At the r2SCAN+rVV10 level, the Au (111)/corundum-structured Ga2O3 (11−20) interface shows an equilibrium interfacial distance d_0 of 2.32 angstrom.
According to r2SCAN+rVV10, Zr2Ni (110) [I4/mcm] on TiS2 (0001) [P-3m1] has a shortest interatomic distance across the interface of 2.48 angstrom and a dipole potential step across the interface of -2.42 eV.
According to r2SCAN with HSE06 band edges, TiCu2Al deposited on c-BN (110) (remark: this method failed its lab check) has a Schottky barrier Φ_n of 2.77 eV and a Schottky barrier Φ_p of 3.01 eV.
According to r2SCAN with HSE06 band edges, the Hf3W/ZrO2 interface (remark: a learned potential made the glass; doubtful) has a Schottky barrier Φ_p of 4.171 eV.
At the r2SCAN+rVV10 level, PtSn (10-10) [P63/mmc] on AlF3 (11-20) [R-3c] (remark: this method failed a lab check: work of separation) shows a work per unit area to separate the interface into two free surfaces of 0.18 J/m².
At the r2SCAN+rVV10 with HSE06 band edges level, a film of GaSb (110) [F-43m] on AlInAs2 (112) [P-4m2] [zincblende (110)], coincidence cell 2 (remark: not checked against measurements) shows a valence band lineup (GaSb measured from AlInAs2) of 0.87 eV and a conduction band lineup (GaSb measured from AlInAs2) of 0.08 eV.
At the r2SCAN with HSE06 band edges level, Cr3Ge deposited on H-terminated diamond (111) (remark: this method failed its lab check) shows a Schottky barrier Φ_n of 4.81 eV and a Schottky barrier Φ_p of 0.49 eV.
According to r2SCAN+rVV10, P63/mmc Ti2InN(0001) on P63/mmc MoTe2(0001) (remark: this method failed a lab check: work of separation) has a work per unit area to separate the interface into two free surfaces of 1.78 J/m².
According to r2SCAN with hybrid band edges, an Al0.5Ta0.5O1.22N0.52/4H-SiC stack (remark: a learned potential made the glass) has a hole tunneling barrier of 1.476 eV.
At the r2SCAN+rVV10 with HSE06 band edges level, a film of Te (10-10) [P3121] on ZrSiO4 (100) [I41/amd] shows a valence band lineup (Te measured from ZrSiO4) of 3.46 eV and a conduction band lineup (Te measured from ZrSiO4) of -2.61 eV.
At the r2SCAN level, substitutional Bi on the Si site at the C54-TiSi2(311)/Si(111) interface (areal density 1.3 × 10¹⁴ cm⁻²) (remark: an idealized interface; this method failed its lab check) shows an electron Schottky barrier height of 0.18 eV and a hole Schottky barrier height of 0.60 eV.
According to r2SCAN, PdGa5 on SiGe(110) has an interfacial energy γ of 0.58 J/m².
At the r2SCAN+rVV10 level, Cu (111) [Fm-3m] on PbTi3O7 (001) [P21/m] shows a shortest interatomic distance across the interface of 1.99 angstrom and a dipole potential step across the interface of 0.13 eV.
According to r2SCAN+rVV10, Na2HgO2 (001) [I4/mmm] on Ba2HfS4 (001) [I4/mmm] has a work per unit area to separate the interface into two free surfaces of 0.52 J/m², a shortest interatomic distance across the interface of 2.71 angstrom and a dipole potential step across the interface of -1.13 eV.
According to r2SCAN+rVV10, CsCl (110) [Pm-3m] on BaSrTi2O6 (100) [I4mm] [perovskite (110)] has a work per unit area to separate the interface into two free surfaces of 0.44 J/m², a shortest interatomic distance across the interface of 2.94 angstrom and a dipole potential step across the interface of -1.05 eV.
According to r2SCAN, Hf3Ta on amorphous SiO2 (remark: a learned potential made the glass) has an effective work function of 3.705 eV, an electrode work function (WF) after interface cleavage of 3.431 eV and an unrelaxed W_sep of 3.547 J/m².